First-principles data

When the reaction Al(N(CH3)2)3I* → Al(N(CH3)2)2I* + N(CH3)2* on Al-terminated θ-CuAl2(001) is calculated with harmonic transition-state theory on RPBE//rev-vdW-DF2 (remark: DFT didn't follow the whole path), the log10 of the forward rate coefficient in s⁻¹ at 200 °C is 7.2, the log10 of the forward rate coefficient in s⁻¹ at 300 °C is 8.2, the log10 of the forward rate coefficient in s⁻¹ at 400 °C is 8.8 and the log10 of the reverse rate coefficient in s⁻¹ per surface site at 300 °C, for unit coverages of the reacting species is 3.6.
We ran harmonic transition-state theory on rev-vdW-DF2 on NiF2(ads) → NiF(ads) + F(ads) on NiSi(111) with mixed Ni/Si termination (remark: this method missed its lab check on barriers; the saddle has no imaginary mode on a rigid slab; the surface itself rearranges; the barrier may be too low, as DFT didn't follow the whole path) and found that its log10 of the forward rate coefficient in s⁻¹ at 200 °C is 11.3, its log10 of the forward rate coefficient in s⁻¹ at 300 °C is 11.6 and its log10 of the forward rate coefficient in s⁻¹ at 400 °C is 11.8.
When the reaction CHNH* → CH* + NH* on Mo/Si-terminated tetragonal MoSi2(110) is calculated with harmonic transition-state theory on r2SCAN+rVV10//rev-vdW-DF2 (remark: the same calculation in rev-vdW-DF2 missed its lab check on barriers), the log10 of the forward rate coefficient in s⁻¹ at 200 °C is 1.3, the log10 of the forward rate coefficient in s⁻¹ at 300 °C is 3.4, the log10 of the forward rate coefficient in s⁻¹ at 400 °C is 4.9 and the log10 of the reverse rate coefficient in s⁻¹ per surface site at 300 °C, for unit coverages of the reacting species is -8.7.
When the reaction H2* + Br* → HBr* + H* on Mo(110) precovered with 3.6 Br per nm² (slab cell with a surface area of 1.12 nm²) is calculated with harmonic transition-state theory on rev-vdW-DF2 (remark: this method missed its lab check on clean surfaces' barriers; no saddle was found on the path), the log10 of the forward reaction rate per site in s⁻¹ at unit coverages and 200 °C is -5.9, the log10 of the forward reaction rate per site in s⁻¹ at unit coverages and 300 °C is -2.5, the log10 of the forward reaction rate per site in s⁻¹ at unit coverages and 400 °C is 0.0 and the log10 of the reverse rate coefficient in s⁻¹ per surface site at 300 °C, for unit coverages of the reacting species is 8.9.